DFT results

With rev-vdW-DF2, we obtain for the Rh_Si defect 4.2 Å beneath the Si-terminated MnP-type RhSi(011) surface (indices refer to a cell with b < a < c) a height of Rh above the clean surface's top atoms of -4.19 Å, a displacement of Rh from the lattice site of 0.26 Å, a distance from Rh to the nearest Si of 2.36 Å, a distance from Rh to the nearest Rh of 2.57 Å, a Bader charge of Rh of -0.47 e and a largest displacement of a host atom of 0.36 Å.

Calculations on the Rh_Si defect 4.4 Å beneath the Co/Si-terminated (100) surface of CoSi with rev-vdW-DF2 yield a height of Rh above the clean surface's top atoms of -4.34 Å, a displacement of Rh from the lattice site of 0.11 Å, a distance from Rh to the nearest Co of 2.52 Å, a distance from Rh to the nearest Si of 2.57 Å, a Bader charge of Rh of -0.49 e and a largest displacement of a host atom of 0.31 Å.